crystal & case & method & remark & shortest Ru–B bond length between adsorbate and surface [angstrom] & shortest Cl–B bond length between adsorbate and surface [angstrom] & largest Ru-C bond length inside the adsorbate [angstrom] & C–O bond distance in the adsorbate [angstrom] & largest Ru-Cl bond length inside the adsorbate [angstrom] \\
\hline
adsorbed RuCl2(CO)3 on Ru(0001) with preadsorbed B at 23.9 atoms/nm² & 1.59 nm² cell & rev-vdW-DF2 & an adsorbed state may be short-lived; the search may have missed a lower arrangement of the layer & 2.28 & 1.89 & 1.98 & 1.15 & 2.50 \\